Computed values

| crystal | space group | expt. | functional | remark | result |
|---|---|---|---|---|---|
| Co2Ni3PtSi6 | Pm, No. 6 | - | GFN1-xTB (tight binding) | - | shear modulus (Hill average) 37.67 GPa; Young's modulus (Hill average) 102.3 GPa; Poisson's ratio (Hill average) 0.358 |
| Bi2Se3 | C2/m | Bi2Se3 (R-3m): Young's modulus = 70 GPa (film, on c-plane sapphire, approximate, Berkovich nanoindentation) | SevenNet-l3i5+D3(BJ) (machine-learned potential) | - | shear modulus (Hill average) 15.49 GPa; Young's modulus (Hill average) 39.99 GPa; elastic constant C11 69.45 GPa; elastic constant C12 27.79 GPa; elastic constant C13 23.31 GPa; elastic constant C33 29.93 GPa |
| Ag2O3SSiZn | Pc, No. 7 | - | MACE-MPA-0+D3(BJ) (machine-learned potential) | - | shear modulus (Hill average) 17.19 GPa; Young's modulus (Hill average) 48.05 GPa; highest zone-centre vibration of the computed cell 921.0 cm⁻¹; Poisson's ratio (Hill average) 0.398; longitudinal speed of sound in a polycrystal 4.256 km/s; transverse speed of sound in a polycrystal 1.756 km/s |
| Al4O10SiSn | Amm2, No. 38 | - | rigid-ion Morse (force field) | doubtful: it relaxed to a cell whose proportions differ from the given one's by over 8% | shear modulus (Hill average) 74.90 GPa; Young's modulus (Hill average) 199.5 GPa; highest zone-centre vibration of the computed cell 959.4 cm⁻¹; Poisson's ratio (Hill average) 0.332; longitudinal speed of sound in a polycrystal 8.345 km/s; transverse speed of sound in a polycrystal 4.185 km/s |
| B2 ClCs | - | shear modulus = 10.1 GPa (298 K, Hill average of single-crystal elastic constants, ultrasonic), Young's modulus = 25 GPa (cubic, 293 K, polycrystal average from single-crystal data), C11 = 36.44 GPa (single crystal, 298 K), C12 = 9 GPa (ClCs type, 298 K), C44 = 8.04 GPa (ClCs type, single crystal, 298 K), Poisson's ratio = 0.27 (cubic, polycrystal, 293 K) | DFT (r2SCAN) | - | shear modulus (Hill average) 11.09 GPa; Young's modulus (Hill average) 27.72 GPa; elastic constant C11 37.21 GPa; elastic constant C12 9.02 GPa; elastic constant C44 9.45 GPa; Poisson's ratio (Hill average) 0.249 |
| AlAs3GaIn | P3m1, No. 156 | - | MACE-MPA-0+D3(BJ) (machine-learned potential) | - | shear modulus (Hill average) 27.45 GPa; Young's modulus (Hill average) 72.53 GPa; elastic constant C11 114.9 GPa; elastic constant C12 49.14 GPa; elastic constant C13 38.47 GPa; elastic constant C33 125.8 GPa |
| LaTiGe2 | Cmcm | - | SevenNet-l3i5 (machine-learned potential) | - | shear modulus (Hill average) 26.49 GPa; Young's modulus (Hill average) 71.67 GPa; Poisson's ratio (Hill average) 0.353; longitudinal speed of sound in a polycrystal 4.322 km/s; transverse speed of sound in a polycrystal 2.060 km/s; elastic Debye temperature 245.9 K |
| Cd5S3Te2 | I-4m2 | - | Stillinger-Weber (force field) | - | shear modulus (Hill average) 28.06 GPa; Young's modulus (Hill average) 71.16 GPa; elastic constant C11 84.43 GPa; elastic constant C12 27.95 GPa; elastic constant C13 37.76 GPa; elastic constant C33 85.52 GPa |
| In2Ga2SbP3 | R3m | - | PET-MAD-S 1.6 (machine-learned potential) | - | shear modulus (Hill average) 30.82 GPa; Young's modulus (Hill average) 79.04 GPa; elastic constant C11 99.58 GPa; elastic constant C12 38.56 GPa; elastic constant C13 35.28 GPa; elastic constant C33 130.3 GPa |
| Al2GaP3 | Imm2, No. 44 | - | DFT (PBE) | - | shear modulus (Hill average) 48.22 GPa; Young's modulus (Hill average) 120.7 GPa |
| C8GeSi6Sn | Cm, No. 8 | - | PET-MAD-S 1.6 (machine-learned potential) | - | shear modulus (Hill average) 157.5 GPa; Young's modulus (Hill average) 372.1 GPa; highest zone-centre vibration of the computed cell 911.6 cm⁻¹; energy of mixing from SnSi3C4 and GeSi3C4 in the R3m structure 2.654 meV/atom |
| NaPd2Sc | P4/mmm, No. 123 | - | PET-OMAD-S (machine-learned potential) | - | shear modulus (Hill average) 21.67 GPa; Young's modulus (Hill average) 56.60 GPa; elastic constant C11 67.60 GPa; elastic constant C12 47.58 GPa; elastic constant C13 36.47 GPa; elastic constant C33 63.71 GPa |
| Hg4S3Te | P-43m, No. 215 | - | Stillinger-Weber (force field) | - | shear modulus (Hill average) 20.74 GPa; Young's modulus (Hill average) 55.84 GPa; highest zone-centre vibration of the computed cell 338.8 cm⁻¹; energy of mixing from HgTe and HgS in the F-43m structure 19.85 meV/atom; Poisson's ratio (Hill average) 0.346; longitudinal speed of sound in a polycrystal 3.346 km/s |
| CCrMoN | P3m1, No. 156 | - | PET-OMat-S (machine-learned potential) | - | shear modulus (Hill average) 195.7 GPa; Young's modulus (Hill average) 482.9 GPa; elastic constant C11 471.3 GPa; elastic constant C12 132.6 GPa; elastic constant C13 226.5 GPa; elastic constant C33 697.8 GPa |
| CdMgZn3O5 | Cm | - | SevenNet-0 (machine-learned potential) | - | shear modulus (Hill average) 34.55 GPa; Young's modulus (Hill average) 94.42 GPa; highest zone-centre vibration of the computed cell 526.2 cm⁻¹; energy of mixing from CdZn4O5 and CdMg4O5 in the Cm structure -2.717 meV/atom |
| S5Se2Sn4Te | Cm, No. 8 | - | PET-OMat-S (machine-learned potential) | - | shear modulus (Hill average) 21.35 GPa; Young's modulus (Hill average) 53.29 GPa; highest zone-centre vibration of the computed cell 292.4 cm⁻¹; energy of mixing from Sn4S5Se3 and Sn4S5Te3 in the R3m structure 5.093 meV/atom; Poisson's ratio (Hill average) 0.248; longitudinal speed of sound in a polycrystal 3.639 km/s |